DFT results

YScTa2O8 [#3], -1.6% (001) biaxial strain by PBEsol => d_max from Ta to its first coordination shell 2.176 Å, ε_zz (z normal to the (001) plane) 1.039 %
ordered Ta0.5Nb0.5N [#51], +0.5% uniaxial strain parallel to [010] by r2SCAN => d_max from Ta to its first coordination shell 2.217 Å, average transverse strain -0.127 %
GaTaSe4 [#10], +3% uniaxial strain parallel to [001] by PBE+D3(BJ) => d_max from Ta to its first coordination shell 2.618 Å, average transverse strain -0.692 %
ordered Ta0.5Nb0.5As0.5P0.5 [#8], -1.5% uniaxial strain parallel to [010] by PBEsol => d_max from Ta to its first coordination shell 2.614 Å, average transverse strain 0.492 %
TaNb2VO10 [#6], under 1.5 GPa pressure by r2SCAN => d_max from Ta to its first coordination shell 2.135 Å, relative volume change -1.322 %
TaTi3Si4 [#47], +3% (001) biaxial strain by r2SCAN => d_max from Ta to its first coordination shell 2.912 Å, ε_zz (z normal to the (001) plane) -2.965 %
TaCuAl [Amm2], at 4 GPa by r2SCAN => d_max from Ta to its first coordination shell 3.069 Å, relative volume change -2.069 %
Ta10Ge3Si3 [Fmm2], +2% uniaxial strain along [001] by PBE => d_max from Ta to its first coordination shell 3.511 Å, average transverse strain -0.511 %
HfTi2TaSi8 [#6], under 4 GPa pressure by r2SCAN => d_max from Ta to its first coordination shell 2.796 Å, relative volume change -2.685 %
B-Ta2O5, -1.2% (001) biaxial strain by r2SCAN => d_max from Ta to its first coordination shell 2.172 Å, ε_zz (z normal to the (001) plane) 0.965 %
ordered Ta0.25Nb0.75P [#5], -1% uniaxial strain parallel to [100] by PBEsol => d_max from Ta to its first coordination shell 2.525 Å, average transverse strain 0.276 %
Ta2Nb4AsP5 [#8], -1% uniaxial strain parallel to [010] by r2SCAN => d_max from Ta to its first coordination shell 2.605 Å, average transverse strain 0.331 %
Ta2W3Ge2Si8 [#42], +2% (001) biaxial strain by r2SCAN => d_max from Ta to its first coordination shell 2.723 Å, ε_zz (z normal to the (001) plane) -0.706 %
TaNbO5 [#26], +0.75% uniaxial strain parallel to [010] by PBE => d_max from Ta to its first coordination shell 2.077 Å, average transverse strain -0.117 %
Ta2NbN3 [#44], +2.4% (001) biaxial strain by r2SCAN => d_max from Ta to its first coordination shell 2.202 Å, ε_zz (z normal to the (001) plane) -1.591 %
Ta6O13 [#12], +2.4% (001) biaxial strain by PBE => d_max from Ta to its first coordination shell 2.186 Å, ε_zz (z normal to the (001) plane) -1.161 %